Calculated properties

We ran WC on a neutral Al-on-Au antisite in HfAuAl [F-43m] (48-atom cell, from the pure elements) (remark: doubtful: it includes the strain energy of another functional's geometry) and found that its formation energy is 2.70 eV.